Relaxed structures from a DFT study of In on Si's site at the C core of the basal 90° Shockley partial in SiC (P63mc)

They can include metastable forms and reference structures, such as a clean host or a free molecule. Learned potentials proposed many of the starting structures, and made any amorphous part.

The defect in the dipole's cell (C448InSi447, charge +1), relaxed in r2SCAN:
896
Lattice="19.5304 -20.1947 -1.4829 17.7455 20.1947 1.5496 0 0 12.3107" pbc="T T T"
C 7.005 -2.983 -0.085
Si 5.327 -2.256 -0.103
C 19.087 -17.97 -0.036
Si 20.889 -17.345 -0.039
C 20.976 -15.452 -0.013
C 15.685 -15.423 -0.014
Si 17.462 -14.798 -0.009
Si 22.773 -14.828 -0.007
C 17.497 -12.907 0.012
C 22.811 -12.921 0.02
Si 15.737 -12.272 0.014
Si 21.041 -12.287 0.019
Si 26.384 -12.304 0.039
C 10.429 -10.414 0.025
C 15.736 -10.396 0.033
C 21.051 -10.391 0.039
C 26.393 -10.386 0.049
Si 13.964 -9.776 0.034
Si 19.273 -9.76 0.04
Si 24.616 -9.747 0.048
C 8.648 -7.952 0.006
Si 10.42 -7.355 0.039
C 31.808 -5.314 0.028
Si 6.932 -4.854 -0.033
Si 28.177 -4.589 0.036
C 33.724 -2.81 -0.006
C 28.167 -2.609 0.001
Si 31.958 -2.157 -0.02
C 13.942 -7.9 0.052
C 19.251 -7.863 0.06
C 24.613 -7.828 0.063
C 29.972 -7.821 0.051
Si 15.698 -7.258 0.061
Si 21.022 -7.233 0.065
Si 26.397 -7.183 0.065
C 10.412 -5.509 0.064
C 15.648 -5.376 0.085
C 20.971 -5.339 0.087
C 26.382 -5.258 0.079
Si 12.139 -4.82 0.086
Si 17.395 -4.728 0.09
Si 22.739 -4.697 0.093
C 12.084 -2.938 0.135
C 17.285 -2.836 0.114
C 22.63 -2.799 0.122
Si 15.487 -2.22 0.125
Si 20.799 -2.19 0.117
Si 26.236 -2.093 0.129
C 20.595 -0.305 0.136
Si 18.78 0.324 0.128
Si 10.316 -2.418 0.159
C 15.272 -0.337 0.151
Si 13.443 0.281 0.197
Si 24.052 0.379 0.189
C 25.874 -0.222 0.3
C 9.886 -0.598 0.451
C 8.3 -0.569 1.097
C 29.587 -0.198 1.307
C 4.424 -2.885 1.443
Si 7.885 -2.394 1.442
Si 2.702 -2.218 1.449
C 2.908 -0.323 1.409
Si 4.736 0.29 1.362
Si 31.407 0.398 1.433
C 4.881 2.181 1.407
Si 6.719 2.759 1.422
Si 18.239 -17.33 1.507
C 23.649 -15.472 1.527
C 18.322 -15.441 1.526
Si 14.834 -14.771 1.528
Si 20.108 -14.811 1.53
C 14.856 -12.892 1.55
Si 7.766 -7.349 1.538
C 7.777 -5.496 1.522
C 30.989 -2.757 1.532
Si 34.66 -2.188 1.526
Si 29.199 -2.069 1.503
C 34.859 -0.292 1.492
Si 36.672 0.335 1.5
C 10.636 2.008 1.477
C 31.579 2.279 1.502
Si 33.359 2.889 1.513
Si 28.169 3.03 1.528
C 6.814 4.678 1.488
C 28.181 4.87 1.542
Si 29.95 5.458 1.54
C 8.625 7.256 1.536
C 12.21 9.789 1.546
Si 10.43 10.439 1.542
C 15.798 12.311 1.53
C 21.098 12.283 1.534
Si 17.582 12.931 1.527
Si 22.87 12.886 1.535
Si 12.24 12.973 1.528
C 17.638 14.825 1.505
C 22.905 14.76 1.51
Si 14.095 15.483 1.503
Si 19.43 15.45 1.5
C 19.543 17.348 1.467
Si 17.801 17.994 1.469
C 20.148 -12.913 1.553
C 25.487 -12.939 1.574
Si 13.093 -12.266 1.551
Si 18.383 -12.281 1.555
Si 23.713 -12.296 1.565
C 13.088 -10.404 1.568
C 18.388 -10.394 1.575
C 23.722 -10.388 1.582
Si 11.314 -9.803 1.567
Si 16.614 -9.763 1.576
Si 21.941 -9.756 1.582
Si 27.29 -9.747 1.592
C 11.303 -7.945 1.578
C 16.59 -7.875 1.596
C 21.927 -7.85 1.601
C 27.294 -7.816 1.6
Si 13.055 -7.296 1.593
Si 18.353 -7.243 1.602
Si 23.705 -7.212 1.606
Si 29.078 -7.176 1.589
C 13.021 -5.426 1.621
C 18.299 -5.356 1.625
C 23.667 -5.309 1.626
C 29.09 -5.237 1.576
Si 9.541 -4.918 1.606
Si 14.755 -4.754 1.63
Si 20.056 -4.716 1.63
Si 25.445 -4.653 1.629
Si 30.92 -4.665 1.564
C 21.261 2.229 1.645
C 26.438 2.389 1.637
Si 12.329 2.762 1.628
Si 17.711 2.838 1.64
Si 22.991 2.883 1.643
C 12.244 4.676 1.604
C 17.624 4.726 1.611
C 22.928 4.762 1.609
Si 8.626 5.328 1.556
Si 14.023 5.331 1.602
Si 19.383 5.367 1.606
Si 24.666 5.436 1.595
C 13.998 7.242 1.577
C 19.344 7.258 1.582
C 24.647 7.301 1.577
C 29.955 7.322 1.56
Si 12.21 7.875 1.568
Si 17.56 7.88 1.578
Si 22.87 7.897 1.579
Si 28.181 7.927 1.563
C 17.552 9.772 1.557
C 22.857 9.766 1.562
Si 15.776 10.407 1.55
Si 21.088 10.397 1.556
Si 26.397 10.383 1.566
C 9.554 -3.09 1.675
C 14.66 -2.865 1.662
C 19.943 -2.821 1.653
C 25.359 -2.747 1.665
Si 12.876 -2.267 1.683
Si 18.132 -2.203 1.655
Si 23.494 -2.165 1.666
C 17.937 -0.318 1.668
C 23.242 -0.281 1.715
Si 16.117 0.309 1.682
Si 21.428 0.341 1.678
C 15.955 2.201 1.65
C 12.601 -0.394 1.761
Si 10.74 0.183 1.862
Si 26.61 0.551 1.87
Si 7.427 0.191 2.747
Si 28.845 0.56 2.82
C 5.576 -0.391 2.877
C 7.436 2.032 2.945
C 19.088 -17.97 3.044
Si 20.89 -17.345 3.043
Si 6.931 -4.852 3.046
C 7.001 -2.981 2.994
Si 5.313 -2.267 2.974
C 32.212 -0.265 2.984
Si 2.059 0.32 2.959
Si 34.027 0.354 3.026
C 2.217 2.21 2.98
C 34.194 2.24 3.05
C 29.008 2.396 3.046
Si 4.034 2.824 2.973
Si 30.769 2.954 3.047
Si 5.93 5.332 3.029
C 14.97 14.843 3.046
C 20.283 14.805 3.044
Si 22.064 15.418 3.039
Si 16.774 15.464 3.04
C 16.883 17.364 3.015
C 20.976 -15.452 3.065
C 15.685 -15.423 3.064
Si 17.462 -14.798 3.069
Si 22.774 -14.828 3.071
C 17.497 -12.907 3.09
C 22.811 -12.922 3.098
Si 15.737 -12.272 3.092
Si 21.041 -12.287 3.097
Si 26.384 -12.304 3.125
C 10.429 -10.414 3.102
C 15.736 -10.396 3.111
C 21.051 -10.391 3.117
C 26.393 -10.386 3.128
Si 13.964 -9.776 3.111
Si 19.273 -9.76 3.118
Si 24.616 -9.747 3.125
C 8.648 -7.951 3.083
C 13.942 -7.9 3.13
C 19.251 -7.863 3.138
C 24.613 -7.828 3.141
C 29.972 -7.822 3.129
Si 10.42 -7.355 3.117
Si 15.698 -7.259 3.139
Si 21.022 -7.233 3.143
Si 26.397 -7.184 3.143
C 10.413 -5.51 3.142
C 31.808 -5.314 3.106
Si 28.177 -4.589 3.114
C 33.724 -2.81 3.072
C 28.167 -2.609 3.079
Si 31.958 -2.157 3.058
C 14.943 4.709 3.148
C 20.284 4.738 3.15
C 25.551 4.833 3.135
C 30.811 4.819 3.074
C 9.529 4.853 3.107
Si 11.323 5.334 3.129
Si 16.713 5.353 3.144
Si 22.033 5.386 3.144
Si 27.303 5.474 3.092
C 11.332 7.256 3.109
C 16.676 7.252 3.12
C 22 7.268 3.121
C 27.297 7.329 3.1
Si 9.53 7.865 3.093
Si 14.886 7.872 3.114
Si 20.221 7.885 3.118
Si 25.521 7.917 3.112
C 9.537 9.796 3.082
C 14.883 9.774 3.093
C 20.208 9.768 3.098
C 25.512 9.774 3.106
Si 13.105 10.419 3.086
Si 18.437 10.403 3.092
Si 23.737 10.388 3.098
C 13.125 12.333 3.07
C 18.455 12.299 3.07
C 23.738 12.258 3.079
Si 14.918 12.944 3.066
Si 20.232 12.917 3.068
C 15.649 -5.378 3.163
C 20.971 -5.339 3.164
C 26.382 -5.258 3.157
Si 12.139 -4.819 3.164
Si 17.395 -4.729 3.168
Si 22.739 -4.697 3.171
C 12.088 -2.937 3.213
C 17.286 -2.837 3.192
C 22.63 -2.799 3.2
Si 10.324 -2.399 3.24
Si 15.488 -2.221 3.203
Si 20.799 -2.19 3.195
Si 26.236 -2.093 3.207
C 15.272 -0.338 3.23
C 20.595 -0.305 3.213
Si 18.78 0.324 3.205
C 13.261 2.163 3.203
C 18.62 2.214 3.183
C 23.876 2.262 3.188
In 9.505 2.672 3.191
Si 15.028 2.815 3.185
Si 20.364 2.854 3.178
Si 25.573 2.978 3.174
Si 13.439 0.272 3.277
Si 24.052 0.379 3.266
C 25.873 -0.222 3.377
C 9.906 -0.562 3.544
C 8.313 -0.555 4.163
C 29.587 -0.198 4.384
Si 4.738 0.29 4.444
C 4.424 -2.883 4.528
Si 7.889 -2.387 4.517
Si 2.702 -2.217 4.529
C 2.909 -0.323 4.492
Si 31.407 0.399 4.511
C 4.886 2.181 4.521
Si 6.725 2.754 4.507
C 19.543 17.347 4.547
Si 17.801 17.993 4.548
C 17.987 19.889 4.522
Si 18.238 -17.33 4.585
C 23.648 -15.472 4.608
C 18.322 -15.441 4.604
Si 14.834 -14.771 4.606
Si 20.108 -14.811 4.608
C 14.856 -12.892 4.627
C 20.148 -12.913 4.631
Si 13.093 -12.266 4.629
Si 18.383 -12.281 4.632
Si 23.711 -12.297 4.643
C 13.088 -10.404 4.646
Si 11.314 -9.803 4.644
Si 7.766 -7.349 4.616
C 7.778 -5.495 4.599
Si 30.92 -4.665 4.642
C 30.988 -2.757 4.61
Si 34.66 -2.188 4.604
Si 29.199 -2.069 4.581
C 34.859 -0.292 4.57
Si 36.672 0.335 4.579
C 31.579 2.279 4.579
Si 33.359 2.889 4.591
Si 28.169 3.03 4.605
C 6.815 4.675 4.564
C 28.181 4.87 4.62
Si 8.625 5.327 4.634
Si 29.95 5.458 4.617
C 8.624 7.256 4.648
C 29.955 7.322 4.637
Si 12.21 7.875 4.647
Si 28.181 7.927 4.641
C 12.21 9.789 4.631
C 17.551 9.771 4.634
C 22.857 9.766 4.64
Si 10.43 10.439 4.62
Si 15.776 10.407 4.629
Si 21.088 10.398 4.633
Si 26.397 10.383 4.643
C 15.798 12.311 4.608
C 21.098 12.283 4.611
Si 17.582 12.93 4.605
Si 22.87 12.887 4.613
Si 12.24 12.973 4.606
C 17.638 14.824 4.583
C 22.904 14.762 4.589
Si 19.43 15.449 4.578
Si 14.095 15.483 4.581
C 25.483 -12.945 4.653
C 18.388 -10.394 4.652
C 23.723 -10.389 4.659
Si 16.614 -9.763 4.654
Si 21.942 -9.756 4.66
Si 27.291 -9.748 4.67
C 11.303 -7.945 4.656
C 16.589 -7.875 4.675
C 21.928 -7.851 4.679
C 27.295 -7.817 4.678
Si 13.055 -7.296 4.671
Si 18.353 -7.243 4.68
Si 23.706 -7.213 4.683
Si 29.079 -7.177 4.667
C 13.022 -5.426 4.699
C 18.299 -5.356 4.703
C 23.667 -5.31 4.704
C 29.09 -5.238 4.654
Si 9.541 -4.916 4.681
Si 14.756 -4.755 4.707
Si 20.056 -4.716 4.708
Si 25.445 -4.653 4.707
C 9.556 -3.087 4.748
C 14.663 -2.867 4.741
C 19.943 -2.821 4.732
C 25.359 -2.747 4.743
Si 18.132 -2.203 4.733
Si 23.494 -2.165 4.744
C 17.937 -0.318 4.747
C 15.956 2.2 4.729
C 21.261 2.229 4.722
C 26.438 2.389 4.714
Si 17.711 2.838 4.717
Si 22.991 2.883 4.721
C 12.243 4.671 4.68
C 17.624 4.726 4.688
C 22.928 4.762 4.687
Si 14.022 5.33 4.681
Si 19.383 5.367 4.684
Si 24.666 5.436 4.673
C 13.998 7.241 4.657
C 19.344 7.258 4.66
C 24.647 7.301 4.655
Si 17.56 7.88 4.655
Si 22.87 7.897 4.656
Si 12.88 -2.27 4.762
C 12.607 -0.401 4.847
C 23.242 -0.281 4.793
Si 16.118 0.308 4.761
Si 21.428 0.341 4.756
Si 12.344 2.757 4.759
Si 26.61 0.551 4.947
C 10.657 2.009 4.924
Si 10.748 0.163 5.007
Si 7.494 0.211 5.815
Si 28.845 0.56 5.897
Si 5.328 -2.255 6.05
C 5.613 -0.362 5.95
Si 2.059 0.322 6.039
C 7.684 2.104 6.033
C 19.087 -17.97 6.123
Si 20.888 -17.344 6.122
C 20.976 -15.451 6.144
C 15.685 -15.422 6.141
Si 17.462 -14.797 6.146
Si 22.773 -14.826 6.149
Si 6.932 -4.853 6.122
C 7.007 -2.981 6.069
C 33.724 -2.81 6.149
Si 31.957 -2.157 6.136
C 32.212 -0.265 6.062
Si 34.026 0.354 6.104
C 2.216 2.212 6.064
C 34.194 2.24 6.128
C 29.008 2.396 6.123
Si 4.031 2.825 6.059
Si 30.769 2.954 6.125
Si 5.929 5.329 6.104
C 13.126 12.333 6.149
C 18.455 12.299 6.148
Si 14.918 12.944 6.144
Si 20.232 12.917 6.146
C 14.97 14.843 6.123
C 20.283 14.805 6.122
Si 22.065 15.419 6.12
Si 16.774 15.464 6.118
C 16.883 17.364 6.093
C 17.497 -12.907 6.167
C 22.81 -12.921 6.176
Si 15.737 -12.272 6.169
Si 21.04 -12.286 6.175
Si 26.388 -12.318 6.198
C 10.429 -10.414 6.18
C 15.736 -10.396 6.189
C 21.051 -10.391 6.194
C 26.398 -10.397 6.205
Si 13.964 -9.776 6.189
Si 19.272 -9.76 6.196
Si 24.619 -9.752 6.203
C 8.648 -7.952 6.161
C 13.942 -7.9 6.208
C 19.251 -7.863 6.216
C 24.615 -7.832 6.218
C 29.973 -7.822 6.207
Si 10.42 -7.355 6.194
Si 15.698 -7.258 6.217
Si 21.023 -7.233 6.221
Si 26.398 -7.185 6.22
C 10.412 -5.509 6.219
C 15.648 -5.377 6.242
C 20.971 -5.339 6.242
C 26.382 -5.258 6.235
C 31.808 -5.314 6.183
Si 12.14 -4.821 6.242
Si 17.395 -4.729 6.246
Si 22.739 -4.697 6.249
Si 28.177 -4.589 6.191
C 28.167 -2.609 6.157
Si 9.573 2.68 6.247
C 9.532 4.626 6.189
C 14.948 4.711 6.227
C 20.284 4.738 6.228
C 25.551 4.833 6.213
C 30.811 4.819 6.151
Si 11.323 5.294 6.205
Si 16.716 5.355 6.222
Si 22.034 5.386 6.222
Si 27.303 5.474 6.169
C 11.311 7.225 6.185
C 16.677 7.253 6.198
C 22 7.268 6.199
C 27.297 7.329 6.178
Si 9.529 7.875 6.175
Si 14.887 7.871 6.192
Si 20.221 7.885 6.196
Si 25.521 7.917 6.19
C 9.539 9.799 6.163
C 14.884 9.774 6.171
C 20.209 9.768 6.176
C 25.512 9.774 6.183
Si 13.106 10.419 6.166
Si 18.438 10.403 6.17
Si 23.738 10.388 6.176
C 23.739 12.259 6.157
C 12.086 -2.94 6.291
C 17.286 -2.837 6.271
C 22.63 -2.8 6.278
Si 10.32 -2.417 6.321
Si 15.489 -2.221 6.282
Si 20.799 -2.191 6.273
Si 26.236 -2.093 6.285
C 15.275 -0.338 6.311
C 20.595 -0.305 6.291
Si 18.78 0.324 6.284
Si 24.052 0.379 6.343
C 13.299 2.169 6.3
C 18.62 2.215 6.261
C 23.876 2.262 6.266
Si 15.048 2.818 6.273
Si 20.365 2.854 6.256
Si 25.573 2.978 6.251
Si 13.448 0.277 6.358
C 25.875 -0.222 6.455
C 9.898 -0.595 6.629
C 8.312 -0.567 7.248
C 29.585 -0.198 7.462
Si 4.755 0.294 7.517
C 4.43 -2.876 7.602
Si 7.886 -2.395 7.597
Si 2.707 -2.214 7.605
C 2.92 -0.319 7.566
C 34.859 -0.292 7.648
Si 31.406 0.399 7.589
C 4.928 2.183 7.581
Si 6.778 2.767 7.583
C 6.818 4.676 7.644
C 19.543 17.348 7.626
Si 17.801 17.994 7.627
C 17.988 19.89 7.601
Si 18.236 -17.329 7.661
C 23.652 -15.471 7.683
C 18.321 -15.44 7.682
Si 14.834 -14.771 7.684
Si 20.107 -14.81 7.685
C 14.856 -12.892 7.705
C 20.147 -12.912 7.709
C 25.486 -12.946 7.729
Si 13.093 -12.267 7.707
Si 18.382 -12.281 7.71
Si 23.712 -12.297 7.72
C 13.088 -10.404 7.724
C 18.387 -10.393 7.73
C 23.724 -10.39 7.737
Si 11.314 -9.803 7.722
Si 16.614 -9.763 7.732
Si 21.942 -9.757 7.737
Si 27.292 -9.752 7.748
C 11.303 -7.945 7.733
Si 7.765 -7.35 7.693
Si 13.055 -7.297 7.749
Si 29.079 -7.177 7.744
C 7.776 -5.498 7.676
C 29.089 -5.238 7.732
Si 30.919 -4.665 7.719
C 30.988 -2.757 7.687
Si 34.66 -2.188 7.682
Si 29.198 -2.07 7.659
Si 36.672 0.335 7.657
C 31.578 2.279 7.657
Si 33.358 2.889 7.668
Si 28.169 3.03 7.683
C 28.181 4.87 7.697
Si 8.63 5.284 7.71
Si 29.95 5.458 7.695
C 8.636 7.22 7.71
C 13.995 7.239 7.733
C 19.345 7.259 7.738
C 24.647 7.302 7.732
C 29.955 7.322 7.715
Si 12.204 7.862 7.723
Si 17.561 7.88 7.734
Si 22.871 7.897 7.734
Si 28.181 7.927 7.718
C 12.208 9.78 7.706
C 17.552 9.772 7.712
C 22.858 9.766 7.717
Si 10.431 10.438 7.699
Si 15.777 10.407 7.706
Si 21.088 10.398 7.711
Si 26.397 10.383 7.721
C 15.798 12.311 7.686
C 21.098 12.283 7.689
Si 17.583 12.931 7.683
Si 22.87 12.887 7.691
Si 12.241 12.973 7.684
C 17.639 14.825 7.661
C 22.905 14.762 7.667
Si 14.095 15.483 7.659
Si 19.43 15.45 7.656
C 16.589 -7.875 7.752
C 21.928 -7.851 7.756
C 27.295 -7.819 7.755
Si 18.353 -7.243 7.758
Si 23.707 -7.214 7.761
C 13.021 -5.426 7.777
C 18.299 -5.355 7.781
C 23.667 -5.311 7.781
Si 9.54 -4.922 7.761
Si 14.754 -4.752 7.785
Si 20.056 -4.716 7.786
Si 25.446 -4.654 7.784
C 9.552 -3.097 7.829
C 14.656 -2.861 7.818
C 19.943 -2.821 7.809
C 25.359 -2.747 7.821
Si 12.87 -2.261 7.839
Si 18.132 -2.203 7.811
Si 23.494 -2.165 7.821
C 17.938 -0.318 7.825
Si 16.12 0.309 7.84
Si 21.429 0.341 7.833
C 10.518 2.082 7.839
C 15.966 2.201 7.813
C 21.262 2.229 7.8
C 26.438 2.389 7.792
Si 12.317 2.764 7.808
Si 17.717 2.839 7.798
Si 22.992 2.883 7.798
C 12.243 4.67 7.758
C 17.625 4.727 7.766
C 22.929 4.762 7.764
Si 14.025 5.329 7.758
Si 19.385 5.367 7.762
Si 24.666 5.436 7.75
C 12.586 -0.38 7.921
C 23.243 -0.281 7.87
Si 26.61 0.551 8.025
Si 10.708 0.185 8.059
Si 7.491 0.208 8.898
C 5.614 -0.361 9.03
Si 28.845 0.56 8.976
C 7.005 -2.982 9.149
Si 5.328 -2.254 9.129
C 32.211 -0.265 9.14
Si 2.065 0.322 9.113
C 7.681 2.105 9.117
C 2.228 2.213 9.135
Si 4.051 2.826 9.128
C 19.086 -17.97 9.196
Si 20.887 -17.343 9.192
C 20.976 -15.45 9.219
C 15.685 -15.423 9.219
Si 17.462 -14.798 9.224
Si 22.773 -14.826 9.225
C 17.497 -12.907 9.245
Si 15.737 -12.272 9.247
C 8.648 -7.952 9.239
Si 6.932 -4.854 9.2
C 33.723 -2.81 9.227
C 28.167 -2.609 9.234
Si 31.957 -2.157 9.213
Si 34.026 0.354 9.181
C 34.192 2.24 9.205
C 29.007 2.396 9.201
Si 30.769 2.954 9.203
C 30.811 4.819 9.229
Si 5.93 5.33 9.185
Si 27.303 5.474 9.247
Si 9.531 7.861 9.248
C 9.538 9.79 9.237
C 14.884 9.773 9.248
Si 13.105 10.415 9.242
Si 18.438 10.404 9.247
C 13.126 12.331 9.225
C 18.456 12.3 9.225
C 23.738 12.258 9.235
Si 14.918 12.943 9.221
Si 20.233 12.918 9.223
C 14.97 14.843 9.201
C 20.285 14.807 9.2
Si 22.067 15.422 9.196
Si 16.774 15.464 9.196
C 16.883 17.364 9.171
C 22.81 -12.92 9.252
Si 21.04 -12.286 9.252
Si 26.388 -12.318 9.276
C 10.429 -10.414 9.257
C 15.736 -10.396 9.266
C 21.051 -10.391 9.272
C 26.398 -10.396 9.283
Si 13.964 -9.776 9.267
Si 19.272 -9.76 9.273
Si 24.619 -9.751 9.281
C 13.942 -7.9 9.286
C 19.251 -7.863 9.293
C 24.615 -7.831 9.296
C 29.973 -7.822 9.283
Si 10.421 -7.357 9.272
Si 15.697 -7.257 9.294
Si 21.023 -7.233 9.298
Si 26.398 -7.184 9.298
C 10.413 -5.512 9.297
C 15.647 -5.375 9.319
C 20.971 -5.339 9.32
C 26.382 -5.258 9.312
C 31.808 -5.314 9.26
Si 12.139 -4.819 9.319
Si 17.394 -4.728 9.324
Si 22.739 -4.697 9.326
Si 28.177 -4.589 9.269
C 17.284 -2.835 9.348
C 18.626 2.215 9.339
C 23.876 2.262 9.344
Si 9.547 2.693 9.302
Si 15.033 2.817 9.341
Si 20.368 2.854 9.334
Si 25.573 2.978 9.329
C 9.528 4.627 9.272
C 14.944 4.709 9.304
C 20.285 4.738 9.305
C 25.551 4.833 9.29
Si 11.323 5.292 9.288
Si 16.715 5.353 9.299
Si 22.034 5.386 9.299
C 11.312 7.22 9.265
C 16.676 7.252 9.275
C 22.001 7.268 9.276
C 27.297 7.329 9.256
Si 14.886 7.871 9.269
Si 20.222 7.886 9.273
Si 25.521 7.917 9.267
C 20.209 9.768 9.253
C 25.512 9.774 9.261
Si 23.737 10.387 9.254
C 12.084 -2.936 9.368
C 22.63 -2.8 9.355
Si 10.319 -2.412 9.394
Si 15.485 -2.219 9.359
Si 20.8 -2.191 9.351
Si 26.236 -2.093 9.362
C 15.267 -0.335 9.386
C 20.597 -0.305 9.369
Si 13.434 0.279 9.434
Si 18.783 0.324 9.361
Si 24.052 0.379 9.421
C 13.261 2.169 9.358
C 25.875 -0.222 9.533
C 9.896 -0.581 9.693
C 8.31 -0.564 10.327
C 29.586 -0.198 10.54
C 2.919 -0.319 10.644
Si 4.753 0.294 10.597
Si 18.238 -17.33 10.738
C 4.429 -2.877 10.68
Si 7.887 -2.394 10.675
Si 2.706 -2.215 10.683
Si 29.198 -2.07 10.736
C 34.859 -0.292 10.724
Si 36.672 0.336 10.733
Si 31.407 0.399 10.667
C 4.926 2.183 10.658
C 31.578 2.279 10.735
Si 6.776 2.767 10.67
Si 33.358 2.889 10.746
C 6.817 4.677 10.723
C 17.639 14.825 10.739
C 22.905 14.762 10.744
Si 14.094 15.483 10.736
Si 19.431 15.451 10.733
C 19.545 17.349 10.702
Si 17.803 17.994 10.703
C 17.991 19.891 10.677
C 23.647 -15.471 10.758
C 18.322 -15.441 10.759
Si 14.834 -14.771 10.762
Si 20.108 -14.811 10.762
C 14.856 -12.892 10.783
C 20.148 -12.913 10.786
C 25.483 -12.943 10.805
Si 13.093 -12.267 10.784
Si 18.383 -12.281 10.788
Si 23.71 -12.296 10.797
C 13.088 -10.404 10.801
C 18.388 -10.393 10.808
C 23.723 -10.388 10.815
Si 11.314 -9.803 10.8
Si 16.614 -9.763 10.809
Si 21.942 -9.756 10.815
Si 27.291 -9.748 10.825
C 11.303 -7.945 10.811
C 16.589 -7.875 10.829
C 21.928 -7.851 10.834
C 27.295 -7.817 10.833
Si 7.766 -7.35 10.771
Si 13.055 -7.296 10.826
Si 18.353 -7.243 10.835
Si 23.706 -7.213 10.838
Si 29.079 -7.177 10.821
C 7.777 -5.498 10.754
C 29.09 -5.238 10.809
Si 9.54 -4.921 10.836
Si 30.92 -4.665 10.797
C 30.988 -2.757 10.765
Si 34.66 -2.188 10.759
Si 28.169 3.03 10.761
C 12.242 4.672 10.838
C 17.625 4.727 10.843
C 22.928 4.762 10.842
C 28.181 4.87 10.775
Si 8.63 5.285 10.796
Si 14.025 5.329 10.837
Si 19.384 5.367 10.839
Si 24.666 5.436 10.828
Si 29.95 5.458 10.773
C 8.636 7.221 10.785
C 13.995 7.24 10.811
C 19.345 7.259 10.815
C 24.647 7.302 10.81
C 29.955 7.322 10.793
Si 12.204 7.862 10.803
Si 17.561 7.88 10.811
Si 22.87 7.897 10.812
Si 28.182 7.927 10.796
C 12.208 9.78 10.782
C 17.552 9.772 10.789
C 22.857 9.766 10.795
Si 10.431 10.438 10.774
Si 15.777 10.407 10.783
Si 21.088 10.398 10.789
Si 26.397 10.383 10.799
C 15.799 12.311 10.763
C 21.098 12.283 10.767
Si 17.583 12.931 10.76
Si 22.87 12.887 10.768
Si 12.241 12.973 10.76
C 13.021 -5.425 10.854
C 18.298 -5.355 10.858
C 23.667 -5.31 10.858
Si 14.753 -4.752 10.863
Si 20.056 -4.716 10.863
Si 25.446 -4.653 10.862
C 9.553 -3.095 10.901
C 14.655 -2.86 10.895
C 19.943 -2.821 10.886
C 25.359 -2.747 10.898
Si 12.867 -2.26 10.918
Si 18.132 -2.203 10.888
Si 23.494 -2.165 10.899
C 17.937 -0.318 10.901
C 23.243 -0.281 10.948
Si 16.119 0.309 10.915
Si 21.429 0.341 10.912
C 10.512 2.085 10.862
C 15.963 2.201 10.879
C 21.263 2.229 10.878
C 26.438 2.389 10.87
Si 12.314 2.767 10.882
Si 17.716 2.839 10.871
Si 22.992 2.883 10.877
C 12.582 -0.378 11
Si 10.703 0.188 11.133
Si 26.61 0.551 11.103
Si 7.487 0.21 11.981
C 5.608 -0.363 12.11
Si 28.845 0.56 12.054
C 32.212 -0.265 12.217
Si 2.059 0.322 12.188
C 7.678 2.104 12.199
C 2.213 2.212 12.206
Si 4.027 2.826 12.197
C 16.883 17.364 12.247
Si 34.027 0.354 12.259
C 34.194 2.24 12.283
C 29.008 2.396 12.279
Si 30.769 2.954 12.281
C 30.811 4.819 12.307
Si 5.928 5.332 12.265
Si 27.303 5.474 12.325
C 11.311 7.227 12.344
C 27.297 7.329 12.333
Si 9.529 7.876 12.322
Si 14.887 7.872 12.347
Si 25.521 7.917 12.345
C 9.539 9.799 12.311
C 14.884 9.774 12.325
C 20.209 9.768 12.331
C 25.512 9.774 12.339
Si 13.106 10.419 12.317
Si 18.438 10.404 12.325
Si 23.737 10.387 12.331
C 13.126 12.333 12.301
C 18.456 12.3 12.303
C 23.738 12.258 12.312
Si 14.919 12.944 12.298
Si 20.232 12.918 12.301
C 14.97 14.843 12.278
C 20.285 14.807 12.277
Si 22.067 15.421 12.274
Si 16.774 15.464 12.273
C 13.29 2.172 12.418
C 18.62 2.215 12.416
C 23.876 2.262 12.422
Si 9.566 2.684 12.365
Si 15.044 2.82 12.41
Si 20.365 2.854 12.412
Si 25.573 2.978 12.407
C 9.53 4.629 12.353
C 14.948 4.712 12.381
C 20.284 4.738 12.383
C 25.551 4.833 12.368
Si 11.322 5.297 12.37
Si 16.716 5.355 12.377
Si 22.034 5.386 12.377
C 16.677 7.254 12.352
C 22 7.268 12.354
Si 20.221 7.885 12.351
C 17.988 19.89 13.753
